ordered GaSe0.5S0.5 (Pmn21, no. 31), As substitutional on Se (AsSe) (site 1 of 2), 1 out of 8
functional: rVV10
substitution energy E_sub: 1.39 eV